Simulation summary

* rhombohedral TiAlN$_{2}$(11$\bar{2}$0) surface (#166), 4.3 Å film: MACE-MPA-0 (machine-learned potential) surface energy σ 2.60 J m⁻²
* chalcopyrite magnesium germanium phosphide, Ag$_\text{Ge}$, 12.5% Ag: DFT (LDA) (remark: doubtful) total magnetic moment per cell 0.001 μB, largest atomic spin magnetic moment 0.000 μB
* hexagonal MoIr$_{3}$ (#194): DFT (LDA) electronic density of states near the Fermi level (within about 0.4 eV) 0.639 states/eV per atom
* cubic Ti$_{6}$Pt$_{7}$Al$_{16}$ (#225), Ag$_\text{Pt}$ (site 1 of 2), 1 in 7: MS-PBEl electronic density of states near the Fermi level (within about 0.4 eV) 0.335 states/eV per atom
* hexagonal Cr$_{4}$ZnC$_{2}$P (#187), Cd$_\text{Zn}$, 1 in 4: DFT-HSE06 (remark: doubtful: it includes the strain energy of another functional's geometry) energy of substitution -7.67 eV
* V2GaC (R3m): DFT-r2SCAN electronic density of states near the Fermi level (within about 0.2 eV) 0.520 states/eV per atom, average electron speed at the Fermi level 3.311 10⁵ m/s
* monoclinic Sr$_{4}$Ni$_{4}$Sn$_{7}$Si (#8): DFT-HSE06 computed bandgap energy 0.00 eV
* tetragonal RhCo$_{8}$(100) surface (#139), 3.7 Å film: PBEsol+DMFT long-time d-shell moment in the paramagnet (maximum over sites) 1.308 μB, largest instantaneous d-shell magnetic moment 1.801 μB, quasiparticle mass enhancement 3.392
* Au2Ag3, (0001) film, about 12 Å thick ({111} on the underlying cubic axes), with Pd for the outermost Ag: DFT-HSE06 computed bandgap energy 0.00 eV
* monoclinic Fe$_{8}$Co$_{2}$Si (#12): DFT-HSE06 electronic density of states near the Fermi level (within about 0.4 eV) 0.300 states/eV per atom, spin polarization P close to the Fermi level -30.27 %, largest atomic spin magnetic moment 3.075 μB
* Ag2Cu3 (P4/mmm), (101) surface, 8.3 Å film: DFT-HSE06 computed bandgap energy 0.00 eV
* orthorhombic MgZn$_{6}$O$_{7}$ (#44), neutral V$_\text{O}$ (site 2 of 4), 28-atom cell: DFT-HSE06 computed largest gap near E$_{F}$ 2.066 eV, computed HOMO-LUMO gap 2.066 eV